DFT results

According to rev-vdW-DF2, NEt3 adsorbed on bare Mo(110) (coverage 0.89 per nm², intact) (remark: the same calculation in r2SCAN+rVV10 missed its lab check) has an adsorption energy (negative if bound) of -1.14 eV.